DFT results

formula	theory	remark	activation barrier from the adsorbed reactant [eV]	energy of the transition state relative to the gas-phase reactant [eV]
SiBrCl3(ads) → SiCl3(ads) + Br(ads) on HfSi(210) (Si termination, b < c < a setting)	optB88-vdW//rev-vdW-DF2	the same calculation in rev-vdW-DF2 missed its lab check; the path may rise further; only an estimate, as no saddle converged	0.16	-0.68